{"formula": "Pb3 S2 Se2 Sn1", "sg": "Cmmm", "case": "external pressure of 2 GPa", "xc": "LDA", "remark": "without LO-TO splitting", "top optical phonon [cm⁻¹]": 227}
{"formula": "Ca1 S3 Sr2", "sg": "P-3m1", "xc": "HSE", "volume [Å³ per atom]": 26}
{"formula": "Fe1 Ta5", "sg": "P4/mmm", "case": "(100) biaxial strain, ε = +1.2%", "xc": "PET-OMat-S (machine-learned potential)", "volume [Å³ per atom]": 17}
{"formula": "perovskite SrGeO3", "case": "external pressure of 10 GPa", "experimental value": "SrGeO3 (perovskite, Pm-3m): static permittivity 100 (approximate, powdered compact, capacitance at 100 kHz, decompressed high-pressure phase, far-IR reflectivity and capacitance)", "xc": "GGA-PBEsol", "static permittivity": 18}